Within GFN1-xTB (tight binding), tetragonal AlB<sub>3</sub>N<sub>4</sub> in P-4m2 ((001) biaxial strain, ε = +2.4%) is found to have a calculated band-gap energy of 2.40 eV.
Within DFT-r2SCAN, calcium oxide ((110) biaxial strain, ε = -1%) is found to have a strain energy E<sub>s</sub> of 2.448 meV atom⁻¹ and an avg. in-plane stress (+ = tension) of -2.598 GPa.
Within DFT-PBEsol, B2 ruthenium aluminide in Pm-3m is found to have an electron-phonon interaction constant lambda of 0.358 and an electronic mean free path ℓ at 300 K of 9.000 nm.
Sc2Si3 in Fdd2 was studied in DFT-PBEsol, where its electron-phonon interaction constant lambda equals 0.356 and its electronic mean free path ℓ at 300 K equals 5.463 nm.